First-principles data

PET-MAD-S 1.6 (machine-learned potential) run on ordered Ga0.2In0.8N (#119) finished: bulk modulus B = 146 GPa
TASK run on InBa2O3Br (#129), +1% (001) biaxial strain finished: computed energy gap = 3.3 eV
evGW0@PBEsol run on CdAl2Te4 (P-42m), on the lattice of ZnAl2Te4 finished: computed energy gap = 2.3 eV
PET-OMAD-S (machine-learned potential) run on Zn2PdBa (#166), +2.4% (0001) biaxial strain finished: strain energy per atom = 12.53 meV atom⁻¹, mean in-plane stress σ∥ (positive = tensile) = 3.351 GPa
G0W0+BSE run on CsBrF2 (#58), +1.5% equibiaxial strain in (010), other strain components zero finished: electron–hole binding energy of the lowest direct excitonic state = 3.948 eV, photon energy of the first optically allowed exciton resonance = 6.135 eV, refractive index n at 589 nm with electron-hole interaction = 1.505
SevenNet-l3i5 (machine-learned potential) run on CrTi2 (#63), -1.5% (001) biaxial strain finished: average volume per atom = 15 Å3/atom
PET-MAD-S 1.6 (machine-learned potential) run on ordered CdS0.25Se0.25Te0.5 (#156) finished: softest optical mode frequency at q = 0 (negative if unstable) = 24.58 1/cm, directionally averaged lattice thermal conductivity κL at 300 K = 3.087 W/mK, lattice thermal conductivity κ⊥ (normal to c) at 300 K = 3.277 W/mK, c-axis phonon thermal conductivity κph at T = 300 K = 2.706 W/mK, isotopically pure lattice thermal conductivity κ_pure at 300 K, averaged over x, y and z = 3.129 W/mK
DFT (PBEsol) run on Sr2OIBr (#46), +0.75% (100) biaxial strain finished: εs = 11
DFT (PBEsol) run on Ni2La2SiAs (#187) finished: ρ(300 K) = 44 μΩ-cm
HSE06 hybrid DFT run on Cs2PbZn2S4 (C2/m) finished: computed smallest valence-to-conduction band gap at the same k-point = 2.618 eV
r2SCAN meta-GGA run on In3Sc2YTeS5 (#8) finished: average volume per atom = 27 Å3/atom
DFT (PBEsol) run on Cs4Ca4SbPAs2 (I4mm) finished: electron effective mass = 0.23 mₑ
r2SCAN meta-GGA run on CuSi2P3 (Imm2) (remark: without LO-TO splitting) finished: highest Γ-point phonon frequency = 528 1/cm
DFT-LDA run on Cs2RbP (#225) (remark: doubtful: the gap is so narrow that the bands may be inverted) finished: orientationally averaged effective hole mass (harmonic average) = 0.852 mₑ
PET-OMAD-S (machine-learned potential) run on ZnCaBa (#129) finished: elastic constant C44 = 11.03 GPa, Poisson's ratio (Voigt–Reuss–Hill average) = 0.227, isotropic aggregate VP = 2.960 km/s, vt (polycrystal) = 1.759 km/s, Debye temperature from elastic wave velocities = 178.8 K
DFT (PBEsol) run on ordered Ta2.5Nb1.5Pt (#38) finished: N(E) within ~0.4 eV of EF = 1.022 states/eV per atom, arithmetic mean of the Voigt and Reuss shear moduli = 56.60 GPa, VRH Young's modulus = 156.1 GPa, max. Γ phonon freq. (computed cell) = 222.9 1/cm, enthalpy of mixing ΔH_mix from the Fmmm end members Ta4Pt and Nb4Pt = 1.315 meV atom⁻¹, Poisson's ratio (Voigt–Reuss–Hill average) = 0.379